Simulation summary

## monoclinic HgZn4S3Te2 (space group Cm), (010) surface plane, 4.1-Å-thick slab
HSE06 results
calculated E_g: 3.16 eV

## trigonal BaCaCu2Si2 (space group P-3m1), (11-20) surface plane, 6.1-Å-thick slab
HSE06 results
calculated E_g: 0.00 eV

## hexagonal LaPdSn (space group P-62m), (10-10) surface plane, 6.6-Å-thick slab
HSE06 results
calculated E_g: 0.00 eV

## ZrTaCSn (space group P-3m1), (11-20) surface, 8.2 Å film
HSE12s results
calculated E_g: 0.00 eV